Simulation summary

compound & space group & system & functional & remark & result \\
\hline
m-zirconia & - & defect pair of C on the O site and Cl on the O site (C(O)–Cl(O)), charge 0, spin 1/2, on the O site with 4 Zr at a mean 2.21 Å and the O site with 3 Zr at a mean 2.09 Å, about C1 symmetry, nucleus: Zr with 6 O at 2.07 to 2.36 Å and 1 C at 2.21 Å, 2.21 Å from the atom with the most spin & PBEsol on HSE06 geometries & this charge is never the stable one; the isotropic part lacks core polarization & b(⁹¹Zr) (axial hf coupling, A∥ = a + 2b) -18.4 MHz \\
C_3≡Si• defect near the interface of SiO₂ on the polar faces of 4H-SiC & - & 0.8 Å into the 4H-SiC from interface 1, the Si face, (0001), of 4H-SiC against SiO2, total charge 0, reaction: Si-H + H′2 → Si-H′ + HH′ & RPBE & one path at one site in one model; an end point may not be fully relaxed; the reactants have a lower arrangement; the products have a lower arrangement; the same calculation in HSE06 missed its lab check & energy of reaction (final minus initial state) 0.00 eV \\
the reaction Rh(acac)3* → Rh(acac)2* + acac* on Rh(211) precovered with 5.6 O per nm² & - & 1.78 nm² cell, acac: acetylacetonate & rev-vdW-DF2 & this method missed its lab check on clean surfaces' barriers; DFT didn't follow the whole path; the clean surface's value is doubtful; it binds differently on the clean surface & ΔE_TS relative to the clean surface (gas-phase reference for both) 1.48 eV \\
gaseous MoCl2(OH) & - & name: dichloro(hydroxo)molybdenum & G0W0@ωB97X-D3(BJ)//ωB97X-D3(BJ) & not checked against measurements & binding energy of occupied level 13, counted from the highest, with levels of like energy grouped 13.9 eV; binding energy of occupied level 14, counted from the highest, with levels of like energy grouped 14.0 eV; binding energy of occupied level 15, counted from the highest, with levels of like energy grouped 17.7 eV; binding energy of occupied level 16, counted from the highest, with levels of like energy grouped 24.6 eV; binding energy of occupied level 17, counted from the highest, with levels of like energy grouped 31.3 eV \\
cubic purple plague (AuAl₂) & Fm3̄m & Sn diffusion by exchange with a vacancy, occupying the Al lattice site, associated with a missing Al atom & optB86b-vdW on r2SCAN geometries & not checked against measurements; activation energies built on it missed their lab check & barrier to long-range 3D migration 0.92 eV; E_saddle,max (solute hops) − E_min (solute–vacancy pair) 0.84 eV \\
Nb adatom on bare WC(0001), W-terminated & - & - & RPBE & the same calculation in r2SCAN+rVV10 missed its lab check on barriers & adatom migration barrier for hopping in the most favorable direction 0.369 eV \\
bare Ir(111) & - & band of the C-H stretch of CH3 bonded to N (the lower in wavenumber of 2 such; 2 modes per cell) at the reacting site before the step SiMe3* → SiMe2* + Me* (earlier: SiMe3(NMe2) dissociates at its bond to NMe2), 1.0 nm² cell & DFT-PBEsol & not checked against measurements & infrared intensity I_⊥ (per cell, field perpendicular to the surface plane) 3.8 km/mol \\
the reaction AlH2(Me-amd)* → AlH(Me-amd)* + H* on Al/Cu-terminated θ-CuAl2(101) & - & Me-amd: N,N'-dimethylacetamidinate & harmonic transition-state theory on r2SCAN+rVV10//rev-vdW-DF2 & the same calculation in rev-vdW-DF2 missed its lab check on barriers; no saddle, as the path falls straight to the products & decadic logarithm of the forward rate coefficient in s⁻¹ at 200 °C 12.4; decadic logarithm of the forward rate coefficient in s⁻¹ at 300 °C 12.7; decadic logarithm of the forward rate coefficient in s⁻¹ at 400 °C 12.9; log10 of the reverse reaction rate per site in s⁻¹ at unit coverages and 300 °C 8.2; log10 of the probability of reaction per surface impingement from the gas at 300 °C 0.0 \\